r2SCAN+rVV10 predicts that HfF4 adsorbed on hydroxylated α-Al2O3(0001), with 15.3 bridging OH per nm² (coverage 0.73 per nm², intact) (remark: not checked against measurements) has an adsorption energy (negative if bound) of -2.50 eV.
r2SCAN+rVV10//rev-vdW-DF2 predicts that incoming Cl atom adsorbed on Mo(110) with 7.1 N per nm² already on the surface (A = 1.12 nm²) (remark: the same calculation in rev-vdW-DF2 missed its lab check on clean surfaces; the layer rearranges into a higher form than its reference, and a lower one may exist) has an adsorption energy (negative if bound) of -3.86 eV and a change in adsorption energy from the clean surface (positive if weaker) of 0.71 eV.
RPBE-D3//r2SCAN+rVV10 gives AlEt3 adsorbed on Ge(100)-(2×1), with one H on each dimer atom (molecular adsorption, coverage 0.78 nm⁻²) (remark: not checked against measurements; counts from the monomer, though the vapour can be largely dimers) an adsorption energy (negative if bound) of -0.68 eV.
ωB97M-V//r2SCAN+rVV10 predicts that thiophene adsorbed on fluorinated monoclinic HfO2(-111), with 18.3 F per nm² (molecular adsorption, coverage 0.76 nm⁻²) (remark: not checked against measurements; the surface is metastable, as it has a lower form; a bond of the surface opens) has an adsorption energy (negative if bound) of -0.67 eV.
CCSD(T)-corrected RPA+rSE//r2SCAN+rVV10 predicts that AlMe2Cl/Si(100)-(2×1):Br with one Br on each dimer atom (molecular adsorption, coverage 0.85 nm⁻²) (remark: not checked against measurements; counts from the monomer, though the vapour can be largely dimers; at best metastable, as a reacted form is lower in r2SCAN+rVV10) has an adsorption energy (negative if bound) of -0.43 eV.
rev-vdW-DF2 predicts that SiF3CH3 adsorbed on Ir(111) (remark: this method missed its lab check) has an adsorption energy (negative if bound) of -0.29 eV and a formation energy (against CH4(g), SiH4(g), HF(g) and H2(g)) of -4.16 eV.
ωB97M-V//r2SCAN+rVV10 gives Hf(NMe2)4 adsorbed on a free monolayer of WSe2 (molecular adsorption, coverage 0.66 nm⁻²) (remark: not checked against measurements) an adsorption energy (negative if bound) of -0.87 eV.
HSE06-D3//r2SCAN+rVV10 gives atomic H adsorbed on bare zinc-blende ZnS(110) (coverage of 0.82 × 10¹⁴ cm⁻²) (remark: the same calculation in r2SCAN+rVV10 missed its lab check; a bond of the surface opens) an adsorption energy (negative if bound) of -0.57 eV and an adsorption energy (against half a free H2 molecule) of 1.70 eV.
HSE06-D3//r2SCAN+rVV10 predicts that Hf(NMe2)4 adsorbed on β-Si3N4(0001) with 6.0 F and 6.0 NH per nm² (coverage 0.67 per nm², intact) (remark: not checked against measurements) has an adsorption energy (negative if bound) of -0.74 eV.
rev-vdW-DF2//r2SCAN+rVV10 predicts that aniline adsorbed on diamond(100)-(2×1), with one H on each dimer atom (molecular adsorption, coverage 0.99 nm⁻²) (remark: not checked against measurements) has an adsorption energy (negative if bound) of -0.43 eV.
ωB97M-V//r2SCAN+rVV10 gives SiH3(NMe2) adsorbed on bare In0.5Ga0.5As(110) (molecular adsorption, coverage 0.69 nm⁻²) (remark: the same calculation in r2SCAN+rVV10 missed its lab check; the alloy is an ordered stand-in) an adsorption energy (negative if bound) of -1.15 eV.
vdW-DF2 predicts that 2-butyne adsorbed on bare Cu(111) (coverage 1.14 per nm², intact) (remark: the same calculation in r2SCAN+rVV10 missed its lab check) has an adsorption energy (negative if bound) of -0.10 eV.
r2SCAN+rVV10 gives AlMe2Cl adsorbed on α-cristobalite SiO2(101) with 4.9 OCH3 per nm² (molecular adsorption, coverage 0.61 nm⁻²) (remark: not checked against measurements; distant slab atoms move, so it may depend on the cell's size; counts from the monomer, though the vapour can be largely dimers; at best metastable, as a reacted form is lower in r2SCAN+rVV10) an adsorption energy (negative if bound) of -1.24 eV.
rev-vdW-DF2//r2SCAN+rVV10 gives N2O adsorbed on bare InP(110) (coverage 0.68 per nm², intact) (remark: the same calculation in r2SCAN+rVV10 missed its lab check; at best metastable, as a reacted form is lower in r2SCAN+rVV10) an adsorption energy (negative if bound) of -0.28 eV.
ωB97M-V//r2SCAN+rVV10 predicts that adsorption structure of C2H6 on bare, non-hydroxylated m-ZrO2(-111) (molecular adsorption, coverage 0.75 nm⁻²) has an adsorption energy (negative if bound) of -0.44 eV.
optB88-vdW//rev-vdW-DF2 gives Ni(iPr-amd)2 adsorbed on Al/Ni-terminated NiAl(110) precovered with 7.3 CH3 per nm² (1.64 nm² cell, iPr-amd: N,N'-diisopropylacetamidinate) (remark: the same calculation in rev-vdW-DF2 missed its lab check on clean surfaces) an adsorption energy (negative if bound) of -1.44 eV.